Simulation summary

clean Ta(110), ordered monolayer of the carboxylic acid C5H10O2 (R-COOH → RCOO* + ½ H2, R = butyl), molecules packed at 3.72 per nm², 2 to a cell by rev-vdW-DF2 (remark: a carboxylate has bent over, and binds through its carbon too) → mean molecule–substrate bond count 7.5 per molecule